{"formula": "rock-salt magnesium oxide", "case": "Va_Mg-Hᵢ, defect charge of -1", "xc": "r2SCAN", "remark": "such values missed their lab check, which had only other elements; the frozen core may make Mg's shifts 10 to 20% too large", "Mg 2p core-electron binding energy shift ΔCEBE referenced to defect-free bulk (initial-state model, mean of 4 atoms at a distance of 2.7 Å from the defect centre) [eV]": -0.21, "ΔEB(Mg 2p) w.r.t. perfect bulk (initial-state approx., 1 atom, 2.9 Å from defect center) [eV]": -0.51, "Mg 2p core-electron binding energy shift ΔCEBE referenced to defect-free bulk (initial-state model, mean of 4 atoms at a distance of 3.3 Å from the defect centre) [eV]": -0.51, "ΔEB(Mg 2p) w.r.t. perfect bulk (initial-state approx., 1 atom, 4.3 Å from defect center) [eV]": -0.58, "ΔEB(Mg 2p) w.r.t. perfect bulk (initial-state approx., 1 atom, 4.7 Å from defect center) [eV]": -0.65}